Calculations on an M-phase (P21/c) HfO2 (001) film with 6 layers of metal ions and vacuum on both sides (2×1 in-plane supercell, bare slab, 1 Ba replacing Hf plus 1 O vacancy in a 53 Å² cell, dopants in the topmost cation layer) with r²SCAN+rVV10 (remark: not checked against measurements; includes a lasting rearrangement of the host) yield a Ba incorporation energy per Ba (rock-salt BaO in, monoclinic HfO2 out) of -1.876 eV per Ba and a change in the vacuum level difference across the slab relative to the undoped slab (surface closer to the dopants minus surface farther away) of -1.85 eV.

Calculations on the reaction cyclo[CH(SiCl3)CHCHCHCH]* → (Cp)* + SiCl3* on Si/Ti-terminated Ti5Si3(0001) with optB88-vdW//rev-vdW-DF2 (remark: the same calculation in rev-vdW-DF2 missed its lab check; the program warned about an electronic state; only an estimate, as no saddle converged; further bonds break past the saddle) yield an activation energy from the adsorbed reactant of 0.32 eV and an Ea,app (from the gas-phase reactant) of -1.86 eV.

With LAK on r²SCAN geometries, we obtain for an O atom (bonded to 2 Ga and 1 Zn; 3.06 Å from the defect) at interstitial H (charge -1; as H on metal; nearest metals Zn at 1.6 Å, Zn at 1.7 Å, Zn at 2.9 Å, Zn at 3.1 Å and Ga at 3.2 Å) in amorphous Ga-Zn oxide (Ga:Zn = 1:2) (remark: such values missed their lab check; a learned potential made the glass; usually not the lowest form at this charge) a C_Q (e²qQ/h) of ¹⁷O of 3.70 MHz.

With ωB97X-D3(BJ), we obtain for the reactant complex of the gas-phase protolysis WHCp2(OH) + H2O → WCp2(OH)2 + H2 (singlet) a W-H internuclear distance for the bond broken in going from reactants to products of 1.70 angstrom, a W-H Mayer bond order (bond broken by the reaction) of 0.90, a H-O internuclear distance for the bond broken in going from reactants to products of 0.99 angstrom, a H-O Mayer bond order (bond broken by the reaction) of 0.96, a separation of the tungsten and oxygen atoms between which the reaction forms a bond of 3.88 angstrom and a W-O Mayer bond order (bond formed by the reaction) of 0.03.

Calculations on AlMe2Cl adsorbed on fluorinated rutile SnO2(110), with 4.7 terminal F and 4.7 bridging F per nm² (coverage 0.78 per nm², reacted: its Al on 2 F, rearranged, and in the adsorbate 1 Al-C bond opened and 1 C-C bond formed) with rev-vdW-DF2//r²SCAN+rVV10 (remark: not checked against measurements; electrons probably enter the slab's conduction band, so it's sensitive to the cell and method; depends on the slab's thickness; counts from the monomer, though the vapour can be largely dimers) yield a reactive chemisorption energy, gas-phase reference (negative = exothermic) of -3.84 eV.

Calculations on tetragonal P42/nmc ZrO2 with Ge and Ti substituting 6.25% and 6.25% of the cations, respectively (zero external stress, random alloy modelled by one Zr28Ge2Ti2O64 SQS) with DFT-LDA (remark: not checked against measurements) yield a theoretical energy band gap (counting any defect levels) of 2.82 eV.

Calculations on a near-interface Si vacancy, SiO2 on relaxed (001) Si0.5Ge0.5 (8.9 Å from interface 2 on the Si0.5Ge0.5 side, at a site with 2 Ge and 2 Si nearest neighbours) with HISS (remark: one site in one model; a nearby site is lower; a lower state of another sort isn't counted; not converged with the cell's size; the same calculation in HSE06 missed its lab check) yield an effective correlation energy U_eff at charge state -2 of 0.48 eV.

With ωB97X-D3(BJ), we obtain for the protonolysis reaction HfF3I(g) + HI(g) → HfF2I2(g) + HF(g) an activation entropy ΔS‡ at 298 K and 1 bar for the singlet pathway from isolated reactants of -139.8 J/(mol K) and a ZPVE term in the enthalpy barrier for the singlet channel with respect to infinitely separated reactants of -0.3 kJ/mol.

With ωB97M-V with measured sublimation enthalpies and rev-vdW-DF2's formation energy of the solid, we obtain for the reaction 1/2 [ScBr3]2(g) + 7/2 Si2Cl6(g) → ScSi(s) + 3 SiBrCl3(g) + 3 SiCl4(g) (remark: this method missed its lab check) an enthalpy of reaction at 298 K of 0.52 eV.

Calculations on mercury on a lattice site (Hg_Ge) in germanium-I (at the measured lattice, charge -1, spin 1/2, about Cs symmetry, nucleus: Ge with 4 Ge at 2.45 Å, 3.94 Å from the atom with the most spin, mean of 2 alike) with HSE (remark: probably depends on the cell's size; sensitive to the k-mesh; the isotropic part lacks core polarization) yield an isotropic hyperfine coupling A_iso of the ⁷³Ge nucleus of -5.54 MHz and a ⁷³Ge anisotropic hf coupling A_aniso (A∥ = A_iso + 2A_aniso) of -2.20 MHz.

Calculations on an In atom (bonded to 5 O and 1 H; to 5 O without the defect; 2.00 Å from the defect) at interstitial H (charge -1; as H on metal; nearest metals In at 1.8 Å, In at 2.0 Å, Zn at 2.5 Å, Zn at 2.7 Å and In at 2.9 Å) in In-Ga-Zn oxide (amorphous, 5:1:3 metal atomic ratio) with HSE06 on r²SCAN geometries (remark: such values missed their lab check, which had only other elements; a learned potential made the glass; usually not the lowest form at this charge) yield a ¹¹⁵In quadrupolar coupling constant C_Q of 204 MHz.

Calculations on Ti(N(CH3)2)2(NH3)Cl2* → Ti(N(CH3)2)2(NH2)Cl2* + H* on TiN(100) (mixed N/Ti termination) with rev-vdW-DF2 (remark: this method puts whole depositions too far uphill) yield a ΔE of reaction with adsorbates at infinite separation of 0.47 eV.

With LAK on r²SCAN geometries, we obtain for an In atom (neighbours O at 2.13, 2.13, 2.13, 2.17, 2.34 and 2.51 Å; nearest metal Ga at 3.17 Å; 4.41 Å from the defect) at an O vacancy holding one H (charge 0; as H on metal; the missing O was bonded to 3 Ga; nearest metals Ga at 1.6 Å, Ga at 1.9 Å, Ga at 2.3 Å, In at 3.3 Å and In at 3.7 Å) in amorphous indium-gallium oxide (1:2 In:Ga) (remark: not checked against measurements; a learned potential made the glass; it may ionize in a larger cell; the isotropic part lacks core polarization; this form is never the stable one in HSE06) an isotropic hyperfine constant A_iso of ¹¹⁵In of 194 MHz, a ¹¹⁵In hyperfine interaction along the principal axis of weakest coupling of 191 MHz, a middle eigenvalue of the In-115 hyperfine matrix (ordered by magnitude) of 191 MHz and an A_max(¹¹⁵In) (hyperfine principal value of largest magnitude) of 199 MHz.

With HSE, we obtain for a near-interface V_O for SiO2 on polar 4H-SiC faces, model 3 (interface 2, 4H-SiC (000-1) (C face)/amorphous SiO2, d = 5.2 Å into the SiO2, site bonded to 2 Si atoms) (remark: one site in one model; a metastable level; this method missed its lab check) a +1/0 trap level above the valence band edge of 4H-SiC of 0.17 eV, a +1/0 transition level below the CBM of 4H-SiC of 2.96 eV, a (+1/0) charge transition level above the VBM of amorphous SiO2 of 2.67 eV and a separation between the amorphous SiO2 conduction-band edge and the +1/0 trap level, EC − Et of 4.81 eV.

Calculations on a C atom (bonded to 3 H and C) of intact adsorbed EtOH on bare amorphous HfO2 (coverage 0.84 per nm²) with r²SCAN ΔSCF on r²SCAN+rVV10 geometries (remark: its lab check passed, but had no case like this; one small patch, and a learned potential made the glass; at best metastable, as a reacted form is lower) yield a C 1s BE (vs. E_vac of the adsorbate-free surface, one-point calibration to experiment) of 290.60 eV.

Calculations on an O atom (bonded to 1 In and 2 Ga; 3.14 Å from the defect) at an O vacancy (charge +2; the missing O was bonded to 1 In, 2 Ga and 1 Zn; nearest metals In at 2.0 Å, Ga at 2.0 Å, Zn at 2.2 Å, Ga at 2.4 Å and Ga at 3.4 Å) in In-Ga-Zn oxide (amorphous, 2:3:1 metal atomic ratio) with r²SCAN (remark: not checked against measurements; a learned potential made the glass; includes a lasting rearrangement of the glass; without the cell's charged background, about 0.2 eV higher per unit of positive charge; with the core hole its sign may differ) yield an initial-state ΔBE(O 1s) vs. the O mean in the defect-free film of 0.27 eV and an O 1s binding energy shift without final-state effects, relative to the same atom in the absence of the defect of 0.65 eV.

With RPBE + harmonic transition-state theory on rescaled r²SCAN geometries and vibrations, we obtain for bromine hopping between interstitial positions in wolfram [Pm-3n, No. 223] (p(HBr) = p(H2) = 1 bar, assuming a dilute solution and no compound formation) (remark: not checked against measurements; the small cell strains the saddle, raising its energy) a log10 permeability in atoms/(m·s) at 100 °C of -122.4, a log10 permeability in atoms/(m·s) at 400 °C of -60.4 and a log10 permeability in atoms/(m·s) at 800 °C of -31.6.

With ωB97M-V//ωB97X-D3(BJ), we obtain for the gas-phase dissociative ionization e⁻ + Ru(CO)(tBu-dad) → Ru(CO)⁺ + tBu-dad + 2 e⁻ (tBu-dad: 1,4-di-tert-butyl-1,4-diazabutadiene) (remark: not checked against measurements; far from the other functionals; a ground state's spin is unsure) a 0 K thermochemical threshold energy of 9.84 eV.

Calculations on defect complex of an oxygen vacancy and an added nitrogen atom near the a-HfO2/a-In2O3 heterointerface (at a depth of 2.0 Å in amorphous HfO2 from interface 1) with HSE (remark: one site in one model; not checked against measurements) yield a nitrogen binding energy (positive when bound, relative to the free atom) for a charge-conserving reaction at q = 0 of 4.34 eV.

Calculations on a complex of fluorine on the oxygen site and fluorine on the oxygen site (F_O–F_O) in quartz-type germanium oxide (charge +1, spin 1/2, about C1 symmetry, nucleus: O with 2 Ge at 1.73 to 1.74 Å, 1.73 Å from the atom with the most spin) with r²SCAN on HSE06 geometries (remark: this charge is never the stable one) yield a quadrupolar coupling constant χ of oxygen-17 of -8.81 MHz and a Voronoi atomic spin population ρ of 0.066 electrons.

With PBEsol on HSE06 geometries, we obtain for Sn on Ge's site next to a vacancy of Si in zinc-blende SiGe [F-43m] (an ordered alloy, charge +1, spin 1/2, about Cs symmetry, nucleus: Sn with 3 Si at 2.68 to 2.71 Å, part of the defect, 3.21 Å from the atom with the most spin) (remark: sensitive to the k-mesh; rough, as it's sensitive to the k-mesh; the isotropic part lacks core polarization) a ¹¹⁹Sn isotropic hyperfine parameter of 25.7 MHz and an anisotropic ¹¹⁹Sn hyperfine coupling constant b (A∥ = a + 2b) of 1.38 MHz.

Calculations on the oxidation of the Si-C linkage of the cluster Si(OH)2F-CH3, modelling a low-dielectric-constant organosilicate, by aqueous H2O2 in the presence of F⁻ (+3 explicit H2O, [preassociated etchant] = 1 M, stepwise oxidation) with PBE0-D3(BJ)/SMD//B3LYP-D4 (remark: this method missed its lab check; the change with temperature is unreliable) yield a lg(k/s⁻¹) per bond from Eyring theory at 80 °C and c(preassociated etchant) = 1 mol/L of -7.4.

With r²SCAN on r²SCAN+rVV10 geometries, we obtain for a surface O atom (bonded to Si, and to Ir of the adsorbate; 0.4 Å below the adsorbate-free surface's top heavy atom) beside the adsorbed product of the step O-H* + Ir(MeCp)(chd) → O-Ir(chd)* + MeCpH (chd = 1,3-cyclohexadiene) on (101) face of alpha-cristobalite SiO2 carrying 4.9 hydroxyls per square nanometre as single silanols (θ = 0.61 nm⁻²) (remark: the product may have lower forms) a ground-state partial charge on O from Bader analysis of -1.37 e and a QTAIM charge of O in the presence of the core hole, including the hole's charge of -0.82 e.

With r²SCAN+rVV10//rev-vdW-DF2, we obtain for the reaction N2H4* → NH2NH* + H* on Mo(321) precovered with 9.0 CO per nm² (1.11 nm² cell) (remark: the same calculation in rev-vdW-DF2 missed its lab check on clean surfaces' barriers; the layer has a lower arrangement that the search missed; counts from the reactant's rearranged layer; the search may have missed a lower arrangement of the layer; any barrier to entering the layer is left out) an Ea,app (from the gas-phase reactant) of -1.19 eV.

Calculations on an O atom (bonded to 2 In and 1 Zn; to 3 In and 1 Zn without the defect; 2.75 Å from the defect) at an O vacancy (charge +2; the missing O was bonded to 3 In; nearest metals In at 2.3 Å, In at 2.4 Å, In at 2.4 Å, In at 3.2 Å and In at 3.5 Å) in amorphous indium-zinc oxide (5:1 In:Zn) with LAK on r²SCAN geometries (remark: such values missed their lab check; a learned potential made the glass) yield a C_Q (e²qQ/h) of ¹⁷O of 4.69 MHz.

Calculations on the pre-reactive complex for the protonolysis reaction Pt(CH3)F(CO)2 + HF → PtF2(CO)2 + CH4 in the gas phase (S = 0) with PW6B95-D3(BJ)//ωB97X-D3(BJ) (remark: not checked against measurements) yield an enthalpy at 298 K with respect to the infinitely separated reactants of -45.9 kJ/mol.

With CCSD(T)//ωB97X-D3(BJ), we obtain for the gas-phase dissociation VF5 → VF4 + F (remark: not checked against measurements; some of this molecule's thresholds have a large triples correction; a structure keeps a stray imaginary mode) an energy required to break the bond at T = 0 K of 2.70 eV.

Calculations on iridium on the aluminum site (Ir_Al) in vanadium aluminium carbide [P63/mmc, No. 194] with optB86b-vdW on r²SCAN geometries (remark: not checked against measurements) yield a dissolution energy of Ir with elemental bulk Ir and Al as reference states of 0.02 eV.

Calculations on the ligand transfer F* + MoO2Cl2 → Cl* + MoO2FCl, which hands Cl to a top La atom (originally bonded to 9 F) on LaF3(0001) (1.33 nm² cell) with rev-vdW-DF2//r²SCAN+rVV10 (remark: not checked against measurements; other bonds change too) yield a ΔEr from the lowest-energy bound state found to the separated products of 1.14 eV.

Calculations on the aqueous cleavage of the Si-O bond of Si(OSiH3)(CH3)2-OSiH3 (a cluster model of a low-k organosilicate) by water (helped by NH3) (3 further explicit waters, etchant at 1 mol/L, associative path) with r²SCAN-D4/SMD//B3LYP-D4 (remark: this method missed its lab check) yield a Δ‡G at 25 °C (greatest increase from the reactants or any preceding local minimum) of 81.1 kJ/mol and a lg(k/s⁻¹) per bond from Eyring theory at 25 °C and c(etchant) = 1 mol/L of -1.4.

With binary-encounter-Bethe (BEB) theory on G0W0 levels//ωB97X-D3(BJ), we obtain for gaseous Si(NMe2)2(OMe) (name: bis(dimethylamido)(methoxo)silicon) (remark: not checked against measurements) a total electron-impact ionization cross section at 8 eV of 0.125 Å², a total electron-impact ionization cross section at 10 eV of 0.785 Å², a total electron-impact ionization cross section at 12 eV of 1.75 Å², a total electron-impact ionization cross section at 15 eV of 4.00 Å², a total electron-impact ionization cross section at 20 eV of 9.48 Å² and a total electron-impact ionization cross section at 30 eV of 17.5 Å².

Calculations on polar orthorhombic (Pca21) Hf0.5Zr0.5O2 with uncompensated vacancies on 1.56% of the O sites ((111) film at -2% biaxial strain, one quasi-random Hf16Zr16O63 cell, uniform polarization reversal with oxygen crossing the cation planes, through Pbcm) with HSE06 on r²SCAN+rVV10 geometries (remark: not checked against measurements) yield a transition-state energy for polarization switching, relative to the initial polar state of 155.3 meV per formula unit.